DFT results

indium monophosphide, (C_P + Cd_In) complex, charge -1, spin 1/2, about C3v symmetry, nucleus: In with 4 P at 2.55 to 2.56 Å, 4.68 Å from the atom with the most spin, mean of 3 alike | PBEsol on HSE06 geometries (remark: the isotropic part lacks core polarization) | isotropic ¹¹⁵In hyperfine coupling a -15.8 MHz | axial ¹¹⁵In hyperfine coupling b (A∥ = a + 2b) -0.45 MHz